formula  symmetry  case  method  remark  result  expt.
WPI  -  freestanding sheet, lattice fixed to that of WPBr  GGA-PBEsol  doubtful  electron affinity 5.73 eV  -
WMo3Se2Te6  P3m1  -  rev-vdW-DF2  -  lattice constant a 3.485 Å; lattice constant c 27.71 Å; density 7.950 g/cm³; mean distance to the nearest neighbour 2.677 Å  -
CuAu-ordered GaInSb2  P-4m2  -  RPBE  -  volume 34.4 Å³ per atom  -
InBSb2  P-4m2  uniaxial strain ∥ [001]: +1.5%  r²SCAN  -  energy relative to the unstrained cell 1.602 meV/atom; uniaxial stress, positive in tension 1.321 GPa  -
WTaTi2N4  P3m1  -1.5% biaxial strain parallel to (0001)  GGA-PBEsol  -  strain normal to the (0001) plane 0.539 %  -
SnSiO4  R-3m  -  GGA-PBEsol  -  lowest optical phonon at the zone centre (negative if imaginary) -131.4 cm⁻¹  -
Bi2Te2Se  R3m  -  PBE+D3(BJ)  -  calculated band gap 0.37 eV  Bi2Te2Se (R-3m): band gap 0.3 eV
HfGeSi4O12  C2  at 3 GPa  GGA-PBEsol  -  lattice constant a 8.847 Å; lattice constant b 4.719 Å; lattice constant c 11.02 Å; density 4.010 g/cm³; mean distance to the nearest neighbour 1.655 Å; shortest distance from O to its first shell of neighbours 1.620 Å  -